DFT results

r2SCAN gives monoclinic TiRuCo2Si8 (P2/m) (at 4 GPa) an average volume per atom of 13.7 Å^3/atom.
PET-OMat-S (machine-learned potential) predicts that Hf3VSi8 (C222) has an average volume per atom of 15.4 Å^3/atom.
rigid-ion Morse (force field) gives MgZn5O6 (Cm) (-2% uniaxial strain along [100]) an average volume per atom of 11.6 Å^3/atom.
PBE predicts that TaNb (P4/nmm) (-1% biaxial strain in the (001) plane) has an average volume per atom of 18.1 Å^3/atom.